Calculated properties

compound & system & theory & remark & reaction enthalpy at 298 K [eV] \\
\hline
reaction Ru(CH3)Cp(CO)2(g) + 14 O3(g) → Ru(s) + 8 CO2(g) + 4 H2(g) + 14 O2(g) & - & ωB97M(2) with measured sublimation enthalpies & the same calculation in ωB97M-V missed its lab check & -55.63 \\
the reaction Mo(PhEt)2(g) + 32 N2O(g) → Mo(s) + 16 CO2(g) + 10 H2(g) + 32 N2(g) & PhEt: ethylbenzene & ωB97M(2) with measured sublimation enthalpies & the same calculation in ωB97M-V missed its lab check & -94.04 \\